DFT results

When Mg4GaSn (space group P4/mmm) is calculated with HSE06, the DOS within ~0.2 eV of E_F is 0.279 states/eV per atom. We ran WC+SOC on HfTaIn4 (space group P4/mmm) (-1% biaxial strain in the (001) plane) and found that its DOS within ~0.2 eV of E_F is 0.435 states/eV per atom.